When ZnHgPI (space group Pmm2) ((001) plane strained biaxially by +2%, remaining dimensions unchanged) is calculated with PET-OMAD-S (machine-learned potential), the energy relative to the unstrained cell is 6.841 meV/atom and the mean in-plane stress, positive in tension is 1.869 GPa.

When ordered Mg<sub>0.2</sub>Hg<sub>0.2</sub>Zn<sub>0.6</sub>S (space group R3m) is calculated with DFT (PBE), the electron effective mass is 0.15 electron masses.

When ZrSn<sub>3</sub>S<sub>8</sub> (zirconium tin sulfide) (space group P-3m1) (cell parameters taken from ZrSn<sub>3</sub>Se<sub>8</sub>) is calculated with rVV10, the elastic constant C33 is 5.41 GPa, the elastic constant C44 is 4.96 GPa and the Poisson's ratio (Hill average) is 0.146.

We ran revPBE+D3(BJ) on Ga4P3As (space group Cm) (-3% uniaxial strain along [010]) and found that its electron effective mass is 0.19 electron masses.

We ran PET-MAD-S 1.6 (machine-learned potential) on β-tin Ge (space group I4<sub>1</sub>/amd) and found that its energy relative to the lonsdaleite structure is 351.5 meV/atom.

We ran HSE06 hybrid DFT on a two-dimensional crystal of MoS<sub>2</sub> (molybdenum sulfide) (cell parameters taken from MoSe<sub>2</sub>) and found that its ionization energy is 6.2 eV.

We ran DFT (PBEsol) on Ge7Si (space group P3m1) and found that its lattice constant a is 3.988 Å, its lattice constant c is 13.09 Å, its density is 4.942 g/cm³ and its mean distance to the nearest neighbour is 2.434 Å.

When TiSiC<sub>2</sub> (space group P3m1) (+1% biaxial strain parallel to (0001)) is calculated with DFT-LDA, the volume is 11 Å³ per atom.